First-principles data

Crystal  Case  Method  Remark  D(0 K) [eV]
gas-phase dissociation SiH2(SMe)⁻ → SiH(SMe)⁻ + H  -  ωB97M-V//ωB97X-D3(BJ)  not checked against measurements  3.24
the gas-phase dissociation WOF4(OMe2)⁻ → WOF4⁻ + Me2O  -  ωB97M-V//ωB97X-D3(BJ)  not checked against measurements  0.35
MoO2H⁺(g) dissociating from its rearranged geometry to MoO2⁺(g) and H(g)  -  ωB97M-V//ωB97X-D3(BJ)  not checked against measurements; unsure, as CCSD(T) disagrees  3.86
the gas-phase dissociation GeH2Me2⁺ → GeHMe2 + H⁺  -  ωB97M-V//ωB97X-D3(BJ)  not checked against measurements  7.44
SeO2(OH)2⁻(g) → SeO2(OH)⁻(g) + OH(g)  -  ωB97M-V//ωB97X-D3(BJ)  not checked against measurements  0.64
the gas-phase dissociation SnMe(NMe2)3⁻ → Sn(NMe2)3 + CH3⁻  -  ωB97M-V//ωB97X-D3(BJ)  not checked against measurements  2.71
gas-phase dissociation EtCp⁻ → C7H8⁻ (SMILES CCC1=CC=C[C]1) + H  parent molecule: ethylcyclopentadienyl radical  ωB97M-V//ωB97X-D3(BJ)  not checked against measurements  4.91
breakup of the free negative ion MnCl(CO)2⁻ into Mn(CO)2⁻ and Cl fragments  -  ωB97M-V//ωB97X-D3(BJ)  not checked against measurements; a ground state's spin is unsure; spin-contaminated  5.38
Ta-atom loss from Ta(NH2)⁻ to give NH2⁻ in the gas phase  -  ωB97M-V//ωB97X-D3(BJ)  not checked against measurements; an atom's spin-orbit lowering may be too small  3.35
dissociation of Fe(CO)3(N2)⁺ into Fe(CO)2(N2) and CO⁺ in the gas phase  -  ωB97M-V//ωB97X-D3(BJ)  not checked against measurements; the double hybrid and the other functionals disagree; far from the other functionals; a ground state's spin is unsure  8.95
gas-phase dissociation Te(NMe2)⁻ → Te⁻ + NMe2  -  ωB97M-V//ωB97X-D3(BJ)  not checked against measurements  1.54
the gas-phase dissociation FeCl2⁺ → FeCl + Cl⁺  -  ωB97M-V//ωB97X-D3(BJ)  not checked against measurements; a ground state's spin is unsure  7.43
gas-phase dissociation Hf(CH2tBu)Cl3⁻ → Hf(CH2tBu)Cl2 + Cl⁻  -  ωB97M-V//ωB97X-D3(BJ)  not checked against measurements  2.63
gas-phase dissociation SiCl2(NMe2)⁺ → SiCl2 + NMe2⁺  -  ωB97M-V//ωB97X-D3(BJ)  not checked against measurements; a ground state's spin is unsure; the ion is taken intact, though it has a lower isomer  4.38
gas-phase dissociation ZrMe4⁺ → ZrMe3 + CH3⁺  -  ωB97M-V//ωB97X-D3(BJ)  not checked against measurements  4.35
CFClBr⁺ + I dissociation pathway of isolated CFClBrI⁺  -  ωB97M-V//ωB97X-D3(BJ)  not checked against measurements  0.09
gas-phase dissociation SbCl2(NHMe)⁻ → SbCl2 + NHMe⁻  -  ωB97M-V//ωB97X-D3(BJ)  not checked against measurements  3.78
SeF3⁺ + O dissociation pathway of isolated SeOF3⁺  -  ωB97M-V//ωB97X-D3(BJ)  not checked against measurements  1.05
the gas-phase dissociation Ta(NtBu)(OH)3⁺ → Ta(NtBu)(OH)2 + OH⁺  -  ωB97M-V//ωB97X-D3(BJ)  not checked against measurements  10.33
the gas-phase dissociation CH3C≡CH⁺ → C2H⁺ + CH3  parent molecule: propyne  ωB97M-V//ωB97X-D3(BJ)  not checked against measurements  6.96
the gas-phase dissociation ZrF⁺ → Zr⁺ + F  -  ωB97M-V//ωB97X-D3(BJ)  not checked against measurements; an atom's spin-orbit lowering may be too small  6.15
gas-phase dissociation ZrCpCl2⁺ → ZrCl2 + Cp⁺  -  ωB97M-V//ωB97X-D3(BJ)  not checked against measurements  6.20
NiOI⁺(g) dissociating from its rearranged geometry to NiI⁺(g) and O(g)  -  ωB97M-V//ωB97X-D3(BJ)  not checked against measurements; unsure, as CCSD(T) disagrees; spin-contaminated; lacks the spin-orbit correction; a ground state's spin is unsure  2.42
the gas-phase dissociation HfCpF3⁺ → HfF3⁺ + Cp  -  ωB97M-V//ωB97X-D3(BJ)  not checked against measurements  3.10
the gas-phase dissociation VMe⁻ → V⁻ + CH3  -  ωB97M-V//ωB97X-D3(BJ)  not checked against measurements  2.43
the gas-phase dissociation TaCl2Br3⁺ (rearranged) → TaClBr3 + Cl⁺  -  ωB97M-V//ωB97X-D3(BJ)  not checked against measurements  7.00
the gas-phase dissociation HfF3⁻ → HfF2 + F⁻  -  ωB97M-V//ωB97X-D3(BJ)  not checked against measurements; the spin-orbit correction may lower a closed shell slightly too much  4.48
the gas-phase dissociation ZrF(OH)2⁻ → ZrF(OH) + OH⁻  -  ωB97M-V//ωB97X-D3(BJ)  not checked against measurements; a ground state's spin is unsure  4.51
gas-phase dissociation Hf(NMe2)(OMe)⁻ → Hf(OMe) + NMe2⁻  -  ωB97M-V//ωB97X-D3(BJ)  not checked against measurements; more diffuse functions might bind the anion more  3.37
gas-phase dissociation InBr3(NHMe2)⁻ → InBr2(NHMe2)⁻ + Br  -  ωB97M-V//ωB97X-D3(BJ)  not checked against measurements  2.26
gas-phase dissociation Rh(MeCp)(C2H4)2⁺ → Rh(C2H4)2 + MeCp⁺  -  ωB97M-V//ωB97X-D3(BJ)  not checked against measurements; a ground state's spin is unsure  4.66
gas-phase dissociation CuCp(SMe2)⁻ (in loosely held pieces) → Cu(SMe2) + Cp⁻  -  ωB97M-V//ωB97X-D3(BJ)  not checked against measurements  1.73